compound	space group	system	functional	remark	result	expt.
LiTlBr2Cl2	Cm	1 + 1 superlattice	rev-vdW-DF2	-	compression modulus 18 GPa	-
Ti2Zn3Rh3	R-3m	1 + 1 superlattice	PBEsol	-	N(E) within ~0.4 eV of E$_{F}$ 0.849 states/eV per atom	-
MgBaPH	P3m1	-	PET-OMat-S (machine-learned potential)	-	formation energy -0.79 eV/atom	-
ST12 Si	-	-	vdW-DF3-opt1	-	theoretical E$_{g}$ 1.11 eV	Si (diamond, Fd-3m): band gap = 1.11 eV (298 K)
Nb2Te2Se	C2/m	-	r²SCAN	-	average distance from Se to its 4 nearest neighbors 2.681 angstrom	-
Zn$_{2}$Mg$_{2}$SSe$_{3}$	Fmm2	3/3 SL	r²SCAN	-	average electron effective mass 0.19 mₑ	-
PbAgLa$_{2}$	Fm$\bar{3}$m	-	PBEsol	-	volume 28.8 Å^3/atom	-
Ti2CdAu	Pmm2	3 + 3 superlattice	MACE-MPA-0 (machine-learned potential)	-	volume 17.7 Å^3/atom	-
GdLuO3	P3m1	1 + 1 superlattice	PBEsol	-	total magnetic moment per atom 1.40 μB per atom	-
Cu$_{4}$Ni$_{3}$Mo	P$\bar{4}$m2	-	r²SCAN	-	N(E) within ~0.4 eV of E$_{F}$ 0.804 states/eV per atom; spin polarisation of the electronic states near the Fermi level 15.10 %; maximum atom-resolved spin moment 0.746 Bohr magnetons	-
IrSeF	P3m1	-	rev-vdW-DF2	-	formation energy -0.71 eV/atom	-
PbSn$_{2}$GaIr$_{4}$	P$\bar{6}$m2	1/1 SL	vdW-DF-cx	-	N(E) within ~0.4 eV of E$_{F}$ 0.484 states/eV per atom	-
VWBC	Pmm2	2 + 2 superlattice	PBEsol	-	formation energy -0.21 eV/atom	-
Sn$_{2}$Fe$_{2}$La	I4/mmm	-	r²SCAN	-	N(E) within ~0.4 eV of E$_{F}$ 0.604 states/eV per atom; spin polarisation of the electronic states near the Fermi level -49.11 %; maximum atom-resolved spin moment 2.986 Bohr magnetons	-
Zr$_{2}$ScLaP$_{4}$	P2/m	1/1 SL	LDA	doubtful: it includes the strain energy of another functional's geometry	formation energy -1.46 eV/atom	-
BiCdBaH	P4/nmm	-	r2SCAN+D4	-	50th-percentile optical transition energy 2.996 eV	-